Sr3(BO3)2 (R-3c); r²SCAN+rVV10; heat of formation: -3.15 eV atom⁻¹
CuTe4V2 (C2/m); r²SCAN+rVV10; heat of formation: -0.41 eV atom⁻¹
NiAs-type CuSn; r²SCAN; heat of formation: 0.01 eV atom⁻¹
CuMgInTe3 (C2221); r²SCAN+rVV10; heat of formation: -0.55 eV atom⁻¹